First-principles data

Q: What does rev-vdW-DF2 give for Re on Mo's site in free-standing monolayer MoSi2N4?
A: The thermodynamically stable charge state with the Fermi level at mid-gap is 1 e.

Task: estimate the rev-vdW-DF2 result for Zn on Ga's site in free-standing monolayer GaS.
Answer: thermodynamically stable charge state with the Fermi level at mid-gap -1 e

Task: estimate the dielectric-dependent range-separated hybrid r2SCAN result for 1T-HfS₂ (monolayer, free-standing), defect: S adatom.
Answer: thermodynamically stable charge state with the Fermi level at mid-gap 0.00 e, maximum stable charge state 2 e and most negative thermodynamically stable charge -2 e

Task: estimate the r2SCAN+rVV10 result for substitutional Re on the Mo site next to Se vacancy in freestanding 2H-MoSe₂ monolayer.
Answer: thermodynamically stable charge state with the Fermi level at mid-gap 0.00 e